First-principles data

Sn dissolved interstitially in low-k organosilicate glass (SiCOH) with two CH3 groups for every three Si, charge q = +1, EF − E_VBM = Eg/2, mean of the per-cell minimum-energy sites by HSE06 on r2SCAN geometries (remark: not checked against measurements; the glass is a bond-switching model) => solution energy (against a free Sn atom) -0.65 eV